Calculated properties

We ran r2SCAN on the (01-18) surface plane of rhombohedral Y2SeS (R3m) and found that its γ_surf is 0.97 J/m^2.
We ran r2SCAN on the (12-31) surface of Er3Co2Ga4 (P-6) and found that its γ_surf is 1.47 J/m^2.
We ran r2SCAN+rVV10 on the (103) surface plane of tetragonal BeCdSn2P4 (I-4) (remark: may be polar) and found that its γ_surf is 0.98 J/m^2.
We ran r2SCAN+rVV10 on the (10-1) surface plane of triclinic C13H7NF4 (P-1) and found that its γ_surf is 0.13 J/m^2.
We ran r2SCAN+rVV10 on the (100) surface plane of orthorhombic SrCaSn (Pnma) and found that its γ_surf is 0.74 J/m^2.
We ran r2SCAN on the (0001) surface of ScMn6Ge6 (P6/mmm) and found that its γ_surf is 1.57 J/m^2.
We ran r2SCAN on the (10-10) surface of Au2ZnGa2 (P63/mmc) and found that its γ_surf is 0.69 J/m^2.
We ran r2SCAN on the (21-31) surface plane of hexagonal ZrTi3 (P6_3/mmc) and found that its γ_surf is 2.07 J/m^2.